Computed values

Al1 Ga1 O3 in Cm, No. 8
functional: MACE-MPA-0 (machine-learned potential)
volume: 10 A^3/atom

Au in Fm-3m, (111) surface, 9.5 Å film
functional: PBE
vacuum work function: 5.2 eV
experimental value: work function 5.3 eV (single crystal, (111) face)

Bi2 Ni3 Sn2 in C2/m, No. 12, (001)-oriented surface, 10.5 Å slab
functional: vdW-DF
vacuum work function: 4.0 eV

ordered Ge0.3Si0.7 in Cm, No. 8, Ge-site Bi (site 1 of 3), sublattice concentration 1/9
functional: PBE
substitution energy E_sub: 1.5 eV